Calculated properties

diamond cubic Si in Fd-3m, interstitial Mn, charge 0, spin 3/2, about C3v symmetry, nucleus: Si with 4 Si at 2.32 to 2.38 Å and 1 Mn at 2.48 Å, 2.48 Å from the atom with the most spin; hybrid DFT (HSE06) (remark: the isotropic part lacks core polarization); smallest-magnitude principal value of the ²⁹Si hyperfine tensor 3.62 MHz; ²⁹Si principal hyperfine coupling constant (intermediate in magnitude) 3.62 MHz; largest-magnitude principal component of A(²⁹Si) 7.44 MHz
3C-silicon carbide in F-43m, v_C, 3C polytype, charge +1, spin 1/2, about Cs symmetry, nucleus: Si with 3 C at 1.86 to 1.90 Å, 3.22 Å from the atom with the most spin, mean of 2 alike; hybrid DFT (HSE06) (remark: the isotropic part lacks core polarization); smallest-magnitude principal value of the ²⁹Si hyperfine tensor -97.9 MHz; ²⁹Si principal hyperfine coupling constant (intermediate in magnitude) -100 MHz; largest-magnitude principal component of A(²⁹Si) -150 MHz
alpha-quartz SiO2 in P3221, interstitial Fe, charge +2, spin 2, about C1 symmetry, nucleus: Si with 4 O at 1.60 to 1.68 Å, 3.6 Å from the atom with the most spin; hybrid DFT (HSE06) (remark: the isotropic part lacks core polarization); smallest-magnitude principal value of the ²⁹Si hyperfine tensor -0.76 MHz; ²⁹Si principal hyperfine coupling constant (intermediate in magnitude) -0.90 MHz; largest-magnitude principal component of A(²⁹Si) -1.93 MHz
β-silicon nitride, P_Si-v_N, charge -1, spin 1/2, on the N site with 3 Si at a mean 1.74 Å, about C1 symmetry, nucleus: Si with 4 N at 1.73 to 1.74 Å, 5.03 Å from the atom with the most spin; hybrid DFT (HSE06) (remark: this charge is never the stable one; the isotropic part lacks core polarization); smallest-magnitude principal value of the ²⁹Si hyperfine tensor -45.9 MHz; ²⁹Si principal hyperfine coupling constant (intermediate in magnitude) -46.1 MHz; largest-magnitude principal component of A(²⁹Si) -53.5 MHz
disilicon dinitride oxide (Si2N2O) in Cmc21, C_N, charge 0, spin 1/2, about C1 symmetry, nucleus: Si with 1 O at 1.62 Å and 3 N at 1.71 to 1.73 Å, 4.42 Å from the atom with the most spin; hybrid DFT (HSE06) (remark: the isotropic part lacks core polarization); smallest-magnitude principal value of the ²⁹Si hyperfine tensor -4.68 MHz; ²⁹Si principal hyperfine coupling constant (intermediate in magnitude) -4.77 MHz; largest-magnitude principal component of A(²⁹Si) -6.45 MHz
hafnon (hafnium silicate), P_Si, charge 0, spin 1/2, about C2 symmetry, nucleus: Si with 4 O at 1.62 to 1.63 Å, 5.5 Å from the atom with the most spin, mean of 2 alike; hybrid DFT (HSE06) (remark: this charge is never the stable one; the isotropic part lacks core polarization); smallest-magnitude principal value of the ²⁹Si hyperfine tensor -1.31 MHz; ²⁹Si principal hyperfine coupling constant (intermediate in magnitude) -1.39 MHz; largest-magnitude principal component of A(²⁹Si) -1.95 MHz